{"formula": "InAlAsSb", "sg": "No. 25", "case": "+1.2% uniaxial deformation along [010]", "xc": "GGA-PBEsol", "energy relative to the unstrained cell [meV/atom]": 0.930, "uniaxial stress, positive in tension [GPa]": 0.873}
{"formula": "InAlCl6", "sg": "C2", "case": "+1% biaxial strain in the (001) plane", "xc": "vdW-DF-cx", "volume [Å³/atom]": 25}
{"formula": "ScGaAl2N4", "sg": "P-42m", "case": "-4.5% uniaxial strain along [001]", "xc": "r²SCAN", "energy relative to the unstrained cell [meV/atom]": 9.229, "uniaxial stress, positive in tension [GPa]": -5.015}
{"formula": "CsAcSe2", "sg": "P63/mmc", "case": "-0.8% biaxial strain in the (11-20) plane", "xc": "PBE0", "calculated smallest direct gap [eV]": 4.158}